alpha-VO(SO4) in P4/n / r2SCAN+U+rVV10 / compression modulus: 62 GPa
trigonal Sc2CaSe3 in P-3m1, no. 164 / r2SCAN / compression modulus: 73 GPa
monoclinic Li5CuP2O8 in Pm, no. 6 / r2SCAN+U / compression modulus: 83 GPa
monoclinic VPt2O6 in C2/m, no. 12 / r2SCAN+U / compression modulus: 186 GPa
rhombohedral InZn3PTe3 in R3m, no. 160 / r2SCAN / compression modulus: 54 GPa
rhombohedral RhFe3O6 in R3, no. 146 / r2SCAN+U / compression modulus: 222 GPa
hexagonal Sc2Si2Se in P-6m2, no. 187 / r2SCAN / compression modulus: 97 GPa
tetragonal Nb3Si in I-4, no. 82 / r2SCAN / compression modulus: 185 GPa
monoclinic CoKO2 in P21/c, no. 14 / r2SCAN+U+rVV10 / compression modulus: 43 GPa
Ti4SnV2O15 in C2/c / r2SCAN+U / compression modulus: 172 GPa
trigonal V3Sr5O13 in P-3, no. 147 / r2SCAN / compression modulus: 75 GPa
rhombohedral ScOF in R-3m, no. 166 / r2SCAN / compression modulus: 166 GPa